formula; space group; system; method; remark; result
chalcopyrite zinc silicon diphosphide; #122; Pb at the Zn position, 1 in 8; TASK; -; largest spin moment on one atom 0.004 μB
PdSn2; #225; -; optB88-vdW; doubtful; density of states within about 0.4 eV of the Fermi level 0.397 states/eV per atom
TiPt5P; #123; Te at the P position, 1 in 4; r2SCAN meta-GGA; -; "lattice constant a 3.946 Å; lattice constant c 7.079 Å; mean distance from the doped site to its 8 nearest neighbours 2.616 Å; change in volume per atom 3.612 %"
Ca2LaAu2; -; film, in (101) orientation,, about 8 Å thick (on the ordered crystal's own axes), with Mg for the outermost Ca; DFT (PBEsol); -; work function 3.15 eV